Task: estimate the r²SCAN result for the titanium-containing Σ = 7 (321)[-111] symmetrical tilt boundary in body-centred cubic Mo (substituting for Mo, 5.38 solute atoms per nm²) (remark: the solute's site lies off the boundary plane; the solute changed the boundary's structure).
Answer: shortest Ti-Mo distance 2.70 Å, shortest Ti-Ti distance 2.73 Å, Bader charge of the Ti solute 1.04 e and expansion normal to the boundary, relative to the clean one 0.00 Å